* Si2N2O(110) grown on NiSi(001): r²SCAN+rVV10 (remark: an idealized interface; this method failed its lab check) inverse interface capacitance with both electronic and lattice screening 0.0 m²/F, extra SiO₂-equivalent thickness with electronic and lattice screening 0.0 Å
* SrMg2As2(0001) grown on Ge2Sb2Te5(0001): r²SCAN+rVV10 interface separation energy 0.48 J/m², smallest cross-interface atomic separation 2.98 Å, interface dipole potential -0.53 eV
* ZrTe5(021) grown on Ge2ON2(100): r²SCAN+rVV10 (remark: this method failed a lab check: work of separation) interface separation energy 1.00 J/m²
* Ge on (111) Si with N substitution for either Ge or Si at the interface, 1.95×10¹⁴ cm⁻²: r²SCAN (remark: another sort of site lies lower) segregation energy from bulk Si -0.08 eV, segregation energy from bulk Ge -0.58 eV, partitioning energy (bulk Ge minus bulk Si) 0.50 eV